First-principles data

Q: What does r2SCAN give for Co₃AgCu₂(112̄0) surface (P3m1) (t_film = 6.4 Å)?
A: The surface energy γ is 1.65 J m-2.

Q: What does PBEsol give for Rb2WClI5 (I4mm)?
A: The cell volume per atom is 37.0 Å³/atom.

Q: What does rVV10 give for an atomically thin sheet of Ta₂TiPt₂Se₁₀ (Cm) (thickness of 2 layers)?
A: The cleavage energy Ecl is 0.49 J m-2.

Q: What does GAM give for Ti-site Ru (site 2 of 2) in gamma-trititanium pentaoxide (C2/c) (substitution level 1/12)?
A: The mean density of states in a window of roughly ±0.4 eV centred on EF is 0.565 states/eV per atom, the degree of spin polarisation around EF is 65.67 %, the total magnetic moment per cell is 5.939 μB and the maximum local spin moment is 0.635 μB.